{"compound": "Fe5B2P", "space_group": "I4/mcm", "method": "r2SCAN with spin-orbit coupling, self-consistent", "self-consistent anisotropy energy per magnetic atom in r2SCAN [meV]": 0.016}